Q: What does r2SCAN meta-GGA give for TiSiS2 in Pmm2 (remark: doubtful: it includes the strain energy of another functional's geometry)?
A: The heat of formation is -0.69 eV per atom.

Task: estimate the PBE+D3(BJ) result for the hafnium zirconium sulfide HfZrS4 in P-3m1 (at 2 GPa).
Answer: unit cell dimension a 3.584 Å, lattice parameter c 11.14 Å, calculated density 5.334 g/cm^3, mean nearest-neighbour distance 2.534 Å, distance from sulfur to the closest atom in its first coordination shell 2.528 Å and maximum distance from S to its first-shell neighbors 2.541 Å

Q: What does DFT (PBE) give for Ga2Al3P3As2 in R3m?
A: The orientationally averaged effective hole mass (harmonic average) is 0.231 m₀.

Task: estimate the PBE+SOC result for the gallium aluminum phosphide GaAlP2 in Pmc21 (+2.25% shear strain between [010] and [001]) (remark: doubtful).
Answer: CBM effective mass 0.32 m₀